Calculations on the (Mg_Al + F_O) complex in sapphire (Al2O3) (charge +1, spin 1/2, about C1 symmetry, nucleus: O with 3 Al at 1.88 to 2.08 Å and 1 Mg at 2.22 Å, with the most spin) with DD-PBE0 on HSE06 geometries (remark: HSE06, which gave the structure, may spread the hole too far) yield a ¹⁷O isotropic hyperfine coupling constant of -56.8 MHz, a uniaxial hyperfine constant b of the oxygen-17 nucleus (A∥ = a + 2b) of -118 MHz, a ¹⁷O nuclear quadrupole coupling e²Qq/h of -13.3 MHz and a spin-up minus spin-down electron count in the atom's Voronoi cell of 0.763 electrons.
Calculations on the (Ta_Hf + La_Zr) complex in HfZrO4 [No. 7] (polar orthorhombic phase, Hf and Zr in alternate (001) planes, charge -1, spin 1/2, about C1 symmetry, nucleus: O with 1 Ta at 2.05 Å, 1 Zr at 2.15 Å and 1 Hf at 2.17 Å, 2.05 Å from the atom with the most spin) with DD-PBE0 on HSE06 geometries yield a ¹⁷O isotropic hyperfine coupling constant of 3.73 MHz, a uniaxial hyperfine constant b of the oxygen-17 nucleus (A∥ = a + 2b) of -3.60 MHz, a ¹⁷O nuclear quadrupole coupling e²Qq/h of 2.56 MHz and a spin-up minus spin-down electron count in the atom's Voronoi cell of 0.039 electrons.
Calculations on Al on Hf's site next to F on O's site in HfO2 [Pca21] (charge +1, spin 1/2, on the O site with 3 Hf at a mean 2.10 Å, about C1 symmetry, nucleus: O with 1 Al at 1.98 Å, 2 Hf at 2.08 to 2.25 Å and 1 O at 2.26 Å, 2.26 Å from the atom with the most spin) with HSE06 (remark: a lower, rearranged state exists; the electron may be partly the host's own) yield a ¹⁷O isotropic hyperfine coupling constant of -55.9 MHz, a uniaxial hyperfine constant b of the oxygen-17 nucleus (A∥ = a + 2b) of -46.8 MHz, a ¹⁷O nuclear quadrupole coupling e²Qq/h of -3.61 MHz, a quadrupole asymmetry parameter of 0.19, a spin-up minus spin-down electron count in the atom's Voronoi cell of 0.283 electrons and a s-projected spin magnetization within the atom's PAW sphere of 0.009 electrons.
Calculations on Co on Hf's site in HfSiO4 [I41/amd] (charge 0, spin 5/2, about Cs symmetry, nucleus: O with 1 Si at 1.63 Å, 1 Co at 2.08 Å and 1 Hf at 2.25 Å, 2.08 Å from the atom with the most spin, mean of 2 alike) with r2SCAN on HSE06 geometries (remark: in a test radical the isotropic part was over 25% off the all-electron value) yield a ¹⁷O isotropic hyperfine coupling constant of -19.1 MHz and a uniaxial hyperfine constant b of the oxygen-17 nucleus (A∥ = a + 2b) of -2.94 MHz.